First-principles data

BaSr3Ca2Tc2O12 (space group P-4, #81) was studied in DFT-HSE06 (remark: doubtful: the run may have ended in a false, metastable or unconverged electronic or spin state), where its theoretical energy gap equals 0.00 eV.
The (010) surface of Fe2Hf3Si4 (space group C2/m) (7.8 Å film) was studied in HSEsol, where its WF equals 4.42 eV.
Within HSEsol, the TaNb2Mo3 (010) surface (space group Amm2, #38) (4.8 Å thick film) is found to have a density of states within about 0.2 eV of the Fermi energy of 0.535 states/eV per atom.
The Pb_Sn defect in La9AlSn2 (space group P4/mmm, #123) (1 of 4 replaced) was studied in DFT-r2SCAN, where its a equals 5.033 Å, its c-axis length equals 15.12 Å, its average distance from the dopant site to its 12 nearest neighbors equals 3.591 Å and its relative change in volume per atom equals 0.355 %.
The Ru_S defect (site 2 of 3) in hafnium trisulfide (HfS3) (space group P2_1/m, #11) (doped with 4.17% ruthenium) was studied in DD-RSH-CAM, where its theoretical widest DOS gap near the Fermi level EF equals 1.823 eV, its theoretical energy gap between occupied and unoccupied states equals 1.823 eV, its M_tot per cell equals 2 μ_B and its maximum local spin moment equals 1.505 μ_B. When undoped HfS3 (ZrSe3 type, P21/m) is measured, the optical gap is 1.95 eV (diffuse reflectance spectroscopy).
A neutral O vacancy (5-fold site) in Ca6VO8 (space group I4/mmm) (30-atom cell) was studied in DFT-PBEsol, where its spin polarization near EF equals 94.37 %, its M_tot per cell equals 4 μ_B and its maximum local spin moment equals 1.310 μ_B.
Within DFT-HSE06, a neutral H interstitial in LaIrGe (space group P63/mmc) (24-atom cell) is found to have a density of states within about 0.4 eV of the Fermi energy of 0.612 states/eV per atom.
The neutral Te_Mo defect in WMoS3Te (space group R3m, #160) (supercell size: 54 atoms, reference: pure elements) was studied in r2SCAN+D3(BJ), where its ΔEf equals 5.41 eV.
The (100) surface of Y2Sb (space group P4/nmm) (8.8 Å film) was studied in DFT-HSE06, where its WF equals 3.23 eV.
MgYSc (space group P4/nmm) was studied in DFT-r2SCAN, where its a equals 3.394 Å, its c-axis length equals 13.98 Å, its crystal density equals 3.263 g cm⁻³, its mean nearest-neighbour (NN) spacing equals 3.260 Å and its shortest interatomic distance equals 3.107 Å.
Within PET-OMAD-S (machine-learned potential), LuSeH (space group P-6m2, #187) is found to have an elastic constant C44 of 54.77 GPa, a Voigt-Reuss-Hill Poisson ratio ν_VRH of 0.272, a longitudinal acoustic velocity (polycrystalline average) of 4.088 km s⁻¹, a transverse sound velocity vt of the polycrystalline aggregate of 2.288 km s⁻¹ and a Debye temperature from elastic wave velocities of 307.3 K.
Within DFT-PBEsol, the MnFe3Co3 (11-20) surface (space group R3m, #160) (3.7 Å thick film) (remark: doubtful) is found to have a net magnetization of 2.05 μ_B/atom.
The C_S defect in Y8BTe4S3 (space group R-3m, #166) (1 of 6 replaced) was studied in DFT-PBEsol, where its density of states within about 0.4 eV of the Fermi energy equals 0.333 states/eV per atom.
The Ag_Cu defect in stannite-type Cu2HgSnTe4 (1 of 8 replaced) was studied in r2SCAN0+SOC, where its theoretical widest DOS gap near the Fermi level EF equals 1.000 eV and its theoretical energy gap between occupied and unoccupied states equals 1.000 eV.
Within DFT-r2SCAN, the (10-10) surface of SrPd2Al (space group P63/mmc) (3.8 Å film) is found to have a surface energy per unit area of 1.33 J m⁻².
CoRh3Te4Br4 (space group R3m, #160) was studied in HISS, where its theoretical energy gap equals 1.75 eV.